{"compound": "N₇Si₄SrTi(101̄0) surface", "space_group": "P6₃mc", "method": "DFT-r2SCAN", "work function Φ [eV]": 5.05}
{"compound": "Ca₂S₄Sn(001) surface", "space_group": "I4̄2d", "method": "r²SCAN+rVV10", "surface energy [J/m2]": 0.71}
{"compound": "B₈Zr", "space_group": "P1̄", "method": "DFT-r2SCAN", "volume per atom [Å³/atom]": 8.3}
{"compound": "YZnAsO", "space_group": "P4/nmm", "method": "r²SCAN+rVV10", "net spin moment [Bohr magnetons per atom]": 0.00}